Computed values

## ordered In0.25Ga0.75As (space group #38)
DFT-HSE06 results
calculated band gap: 0.86 eV
lab value: In0.25Ga0.75As (alloy, F-43m): band gap = 1.18 eV (film, strained on GaAs, optical measurement)

## Ta2WMo6, (100) film, about 12 Å thick (on the ordered crystal's own axes), with Nb for the outermost Mo
HISS+SOC results
calculated band gap: 0.00 eV

## RhCo3Pt2 (space group #164), (10-10) face, 4.6 Å film
PBEsol+DMFT results
calculated band gap: 0.00 eV

## AgAuAsPO4 (space group #6)
r²SCAN+rVV10 results
calculated band gap: 0.33 eV

## PtNi3 (space group #166), (11-20) face, 6.5 Å film
DFT-PBEsol results
calculated band gap: 0.00 eV

## TaMn2Si (space group #225)
HISS results
calculated band gap: 0.00 eV

## BaAu4As2 (space group C2/m)
HISS results
calculated band gap: 0.00 eV

## AgAuPdSn (space group #216)
HISS results
calculated band gap: 0.00 eV